DFT-r2SCAN gives an O atom (bonded to 2 In and 1 Zn; 3.36 Å from the defect) at an O vacancy holding one H (charge +1; as H on metal; the missing O was bonded to 2 In and 1 Ga; nearest metals Ga at 1.7 Å, In at 2.1 Å, Zn at 3.3 Å, In at 3.4 Å and In at 3.6 Å) in amorphous InGaZnO4 of low density (4.75 g/cm³) (remark: such values missed their lab check; a learned potential made the glass; includes a lasting rearrangement of the glass) a C_Q(¹⁷O) of -4.71 MHz and an asymmetry parameter of the nuclear quadrupole interaction of 0.84.